Simulation summary

| formula | case | functional | remark | result |
|---|---|---|---|---|
| Cu substituting for one Rh atom at a depth of 4.3 Å in Al/Rh-terminated RhAl(110) | - | rev-vdW-DF2 | this method missed its lab check on pure metals | substitution energy of Cu for Rh relative to bulk Cu and bulk Rh 1.98 eV |
| single Pt_Si defect in the first atomic layer of Ni/Si-terminated NiSi(111) | unit cell with b < a < c, Pt leaves the site during geometry optimization | RPBE on rescaled rev-vdW-DF2 geometries | the same calculation in rev-vdW-DF2 missed its lab check on pure metals; a host atom moved far off its site; metastable, as a structure with a displaced host atom lies lower | substitution energy of Pt for Si relative to bulk Pt and bulk Si 0.37 eV; segregation energy ΔE_seg referenced to a like site 4.9 Å beneath the surface (negative values favour this site) -0.86 eV |
| substitutional Ru at the W site 5.1 Å below the Si-terminated (112) surface of tetragonal WSi2 | - | RPBE on rescaled rev-vdW-DF2 geometries | the same calculation in rev-vdW-DF2 missed its lab check on pure metals | substitution energy of Ru for W relative to bulk Ru and bulk W -0.38 eV |
| O in place of one Si atom 3.0 Å below the Si-terminated NiSi2(111) surface | O relaxes off the site | BEEF-vdW on rescaled rev-vdW-DF2 geometries | the same calculation in rev-vdW-DF2 missed its lab check on pure metals | substitution energy ΔE_sub (O reservoir: H2O gas minus H2, Si reservoir: solid Si) 1.60 eV; segregation energy ΔE_seg referenced to a like site 4.6 Å beneath the surface (negative values favour this site) -0.01 eV |
| one chlorine atom incorporated in gamma-phase TiAl at the aluminum lattice site 2.7 Å below the (110) surface terminated by aluminum | Miller indices refer to the four-atom cell, Cl relaxes away from the lattice site | BEEF-vdW on rescaled rev-vdW-DF2 geometries | the same calculation in rev-vdW-DF2 missed its lab check on pure metals | E_sub (Cl from HCl(g) − ½H2(g), Al to Al(s)) 2.57 eV; segregation energy ΔE_seg referenced to a like site 5.5 Å beneath the surface (negative values favour this site) -0.06 eV |
| Si in place of one Ru atom 0.3 Å below the Ru(10-11) surface | - | rev-vdW-DF2 | this method missed its lab check on pure metals | substitution energy of Si for Ru relative to bulk Si and bulk Ru -1.56 eV; segregation energy ΔE_seg referenced to a like site 4.4 Å beneath the surface (negative values favour this site) -1.21 eV |
| Ag_Cu in CuAl2(001) (θ phase, Al-terminated, site depth 3.5 Å) | - | RPBE on rescaled rev-vdW-DF2 geometries | the same calculation in rev-vdW-DF2 missed its lab check on pure metals | substitution energy of Ag for Cu relative to bulk Ag and bulk Cu 0.80 eV |
| silver replacing one host atom in the outermost plane of the tantalum (110) surface | - | BEEF-vdW on rescaled rev-vdW-DF2 geometries | the same calculation in rev-vdW-DF2 missed its lab check on pure metals | substitution energy of Ag for Ta relative to bulk Ag and bulk Ta 0.03 eV; segregation energy ΔE_seg referenced to a like site 4.6 Å beneath the surface (negative values favour this site) -0.88 eV |
| Sn in place of one Rh atom in the top plane of the stepped Rh(211) surface | - | BEEF-vdW on rescaled rev-vdW-DF2 geometries | the same calculation in rev-vdW-DF2 missed its lab check on pure metals | substitutional energy of Sn at the Rh site (reference states: crystalline α-Sn and Rh) -2.30 eV; segregation energy ΔE_seg referenced to a like site 4.5 Å beneath the surface (negative values favour this site) -1.81 eV |
| Cu_Pd in Pd(100) (site depth 3.9 Å) | - | rev-vdW-DF2 | this method missed its lab check on pure metals | substitution energy of Cu for Pd relative to bulk Cu and bulk Pd -0.26 eV |
| Si-terminated IrSi(011) slab with F substituted at one Si site 1.5 Å below the surface | lattice constants ordered b < a < c | r2SCAN+rVV10 on rescaled rev-vdW-DF2 geometries | the same calculation in rev-vdW-DF2 missed its lab check on pure metals; metastable, as a structure with a displaced host atom lies over 1 eV lower | E_sub (F from HF(g) − ½H2(g), Si to Si(s)) 4.31 eV; segregation energy ΔE_seg referenced to a like site 4.5 Å beneath the surface (negative values favour this site) -0.12 eV |
| P substituting for one Co atom at a depth of 4.1 Å in Al/Co-terminated CoAl(110) | - | rev-vdW-DF2 | this method missed its lab check on pure metals | incorporation energy of P in place of Co (P supplied by gaseous PH3 minus 3/2 H2, removed atom added to the ferromagnetic Co crystal) 2.07 eV |